{"compound": "orthorhombic Ba1 Cu2 O3(111) surface", "space_group": "Cmmm", "system": "top layer O, then Cu, from the bulk band edges", "method": "r2SCAN meta-GGA", "ionization potential [eV]": 4.29}
{"compound": "Mg4P6N12S", "space_group": "I-43m", "system": "(110) surface, ending in half a plane of P over 2 N", "method": "r2SCAN meta-GGA", "outer atoms move out from slab middle (P) [Å]": 0.05}
{"compound": "Ba10Cu5O17", "space_group": "P-1", "system": "(010) surface, ending in BaO over O", "method": "r2SCAN meta-GGA", "work function [eV]": 3.01}
{"compound": "HgZn3Se4", "space_group": "Pmn21", "system": "Se on Zn's site, site 2a at 0 0.83 0.49", "method": "r2SCAN+rVV10 with HSE06 band edges", "transition level above valence band (+2/+1) [eV]": 0.20, "transition level below conduction band (+2/+1) [eV]": 1.49, "transition level above valence band (+1/0) [eV]": 0.43, "transition level below conduction band (+1/0) [eV]": 1.26, "transition level above valence band (0/-2) [eV]": 1.34, "transition level below conduction band (0/-2) [eV]": 0.35}